Formula, System, Functional, Remark, Result
"SrTiO₃ (perovskite, 4 f.u.) with 1 Y-for-Ti and 1 Nb-for-Ti substitutions", "most stable configuration found, fully relaxed, P1 symmetry, pseudocubic a ≤ b ≤ c, clamped single-domain values at 0 K", DFT (PBEsol), "the same calculation in r2SCAN+rVV10 missed its lab check; the cell is polar, so this may be a frozen ferroelectric's response; omits the quantum motion that keeps real SrTiO3 non-polar", lowest principal static permittivity 31.6; middle principal static permittivity 39.1; highest principal static permittivity 50.8
atomic Al adsorbed on Al/Rh-terminated RhAl(110), -, rev-vdW-DF2, -, shortest bond from adsorbate Al to surface Rh 2.39 Å; shortest bond from adsorbate Al to surface Al 2.87 Å
reduced-density amorphous InGaZnO₄ (ρ = 5.53 g cm⁻³), "In atom (neighbours O at 2.07, 2.08, 2.14, 2.17, 2.28 and 2.35 Å; nearest metal Zn at 2.90 Å; 3.81 Å from the defect) at interstitial H (charge 0; as H on metal; nearest metals Zn at 1.8 Å, In at 2.2 Å, In at 3.0 Å, Zn at 3.1 Å and Zn at 3.3 Å)", r2SCAN meta-GGA, a learned potential made the glass; the structure isn't a minimum in HSE06; this form is never the stable one in HSE06, net s spin on the atom (in its PAW sphere) -0.002 electrons; net p spin on the atom (in its PAW sphere) -0.001 electrons; net d spin on the atom (in its PAW sphere) 0.001 electrons
S in place of one Al atom 1.1 Å below the Al-terminated Al3Ta(110) surface, S relaxes off the site, BEEF-vdW on rescaled rev-vdW-DF2 geometries, the same calculation in rev-vdW-DF2 missed its lab check on pure metals, "substitution energy (S taken from gaseous H2S minus H2, Al returned to solid Al) 0.75 eV; segregation energy (from the like site 4.0 Å deep, negative if this site is favored) -0.87 eV"